At the Boltzmann equation in r²SCAN level, ZnWN2 (space group R3m) (temperature: 300) (remark: without scattering by electrons) shows an orientation-averaged phonon thermal conductivity at 300 K from r²SCAN Boltzmann transport calculations of 20.83 W/(m K), a minimum over directions of the r2SCAN lattice thermal conductivity (LTC) at 300 K of 11.66 W/(m K) and a maximum-to-minimum directional phonon thermal conductivity ratio at 300 K from the r²SCAN functional of 2.2.
At the Boltzmann equation in r²SCAN level, MoO3 (space group #146) (temperature: 300) shows an orientation-averaged phonon thermal conductivity at 300 K from r²SCAN Boltzmann transport calculations of 3.63 W/(m K), a smallest principal value of the lattice thermal conductivity tensor at 300 K from the Boltzmann transport equation with r²SCAN of 3.41 W/(m K), a max-to-min anisotropy ratio of the phonon thermal conductivity at 300 K from r²SCAN BTE calculations of 1.19, a r2SCAN Boltzmann-equation mean phonon linewidth relative to frequency at 300 K of 2.04 % and a Wigner coherence term as a fraction of the total lattice thermal conductivity at 300 K (r2SCAN, Boltzmann transport) of 19.51 %.
According to Boltzmann equation in r²SCAN+rVV10, Al2MgTe4 (space group #166) (temperature: 300) has an orientation-averaged phonon thermal conductivity at 300 K from r²SCAN Boltzmann transport calculations of 6.46 W/(m K), a lattice thermal conductivity along the least conductive direction at 300 K (dispersion-corrected r2SCAN) of 1.35 W/(m K), a r2SCAN+rVV10 anisotropy ratio (max/min) of the lattice thermal conductivity at 300 K of 6.7, a mean fractional phonon linewidth ⟨Γ/ω⟩ at T = 300 K from vdW-corrected r²SCAN of 1.3 % and a Wigner coherence term as a fraction of the total lattice thermal conductivity at 300 K (r2SCAN, Boltzmann transport) of 1.00 %.
At the Boltzmann equation in r²SCAN level, Ta6Mg3O11 (space group #164) (temperature: 300) shows an orientation-averaged phonon thermal conductivity at 300 K from r²SCAN Boltzmann transport calculations of 16.99 W/(m K), a smallest principal value of the lattice thermal conductivity tensor at 300 K from the Boltzmann transport equation with r²SCAN of 13.77 W/(m K), a max-to-min anisotropy ratio of the phonon thermal conductivity at 300 K from r²SCAN BTE calculations of 1.35, a r2SCAN Boltzmann-equation mean phonon linewidth relative to frequency at 300 K of 0.87 % and a Wigner coherence term as a fraction of the total lattice thermal conductivity at 300 K (r2SCAN, Boltzmann transport) of 1.36 %.
At the Boltzmann equation in r²SCAN+rVV10 level, NbTe3Br (space group #15) (temperature: 300) shows an orientation-averaged phonon thermal conductivity at 300 K from r²SCAN Boltzmann transport calculations of 2.15 W/(m K), a smallest principal value of the lattice thermal conductivity tensor at 300 K from the Boltzmann transport equation with r²SCAN of 0.44 W/(m K), a max-to-min anisotropy ratio of the phonon thermal conductivity at 300 K from r²SCAN BTE calculations of 11.71, a r2SCAN Boltzmann-equation mean phonon linewidth relative to frequency at 300 K of 1.80 % and a Wigner coherence term as a fraction of the total lattice thermal conductivity at 300 K (r2SCAN, Boltzmann transport) of 4.00 %.
At the Boltzmann equation in r²SCAN+rVV10 level, zinc-blende MgSe (space group F-43m) (temperature: 300) shows an orientation-averaged phonon thermal conductivity at 300 K from r²SCAN Boltzmann transport calculations of 25.37 W/(m K), a lattice thermal conductivity along the least conductive direction at 300 K (dispersion-corrected r2SCAN) of 25.4 W/(m K), a max-to-min anisotropy ratio of the phonon thermal conductivity at 300 K from r²SCAN BTE calculations of 1.00, a r2SCAN Boltzmann-equation mean phonon linewidth relative to frequency at 300 K of 0.69 % and a Wigner coherence term as a fraction of the total lattice thermal conductivity at 300 K (r2SCAN, Boltzmann transport) of 0.69 %.
According to Boltzmann equation in r²SCAN+rVV10, CdRbCsSiSe4 (space group #29) (temperature: 300) has an orientation-averaged phonon thermal conductivity at 300 K from r²SCAN Boltzmann transport calculations of 0.33 W/(m K), a mean fractional phonon linewidth ⟨Γ/ω⟩ at T = 300 K from vdW-corrected r²SCAN of 6.0 % and an off-diagonal share of the phonon thermal conductivity at 300 K (r2SCAN including dispersion interactions) of 60 %.
At the Boltzmann equation in r²SCAN+rVV10 level, Cd3Cs2Te4 (space group #72) (temperature: 300) shows an orientation-averaged phonon thermal conductivity at 300 K from r²SCAN Boltzmann transport calculations of 0.53 W/(m K), a smallest principal value of the lattice thermal conductivity tensor at 300 K from the Boltzmann transport equation with r²SCAN of 0.44 W/(m K), a max-to-min anisotropy ratio of the phonon thermal conductivity at 300 K from r²SCAN BTE calculations of 1.31, a mean fractional phonon linewidth ⟨Γ/ω⟩ at T = 300 K from vdW-corrected r²SCAN of 3.7 % and an off-diagonal share of the phonon thermal conductivity at 300 K (r2SCAN including dispersion interactions) of 20 %.